First-principles data

AM05 predicts that a neutral vacancy on the silicon sublattice (V<sub>Si</sub>) (site 1 of 8) in Si<sub>4</sub>CGe<sub>3</sub> (space group Pm, No. 6) (supercell size: 32 atoms) has a calculated energy of the lowest unoccupied state relative to the highest occupied state of 0.000 eV.

DFT (PBEsol) gives Sb substituting for Si (4-fold site) in HfSi2N4 (space group Imma) (12.5% Sb) a calculated energy of the lowest unoccupied state relative to the highest occupied state of 0.000 eV.